DFT results

r2SCAN on r2SCAN+rVV10 geometries gives a free-standing (111) film of 6 cation layers cut from brookite (Pbca) TiO2 (indexed on a 9.2 × 5.4 × 5.1 Å cell, bare) (remark: not checked against measurements; these methods wrongly put other TiO2 phases below rutile) a ΔE vs. bulk rutile (P42/mnm) of 162.9 meV per cation and an energy of the parent bulk crystal relative to bulk rutile (P42/mnm) of -28.7 meV per cation.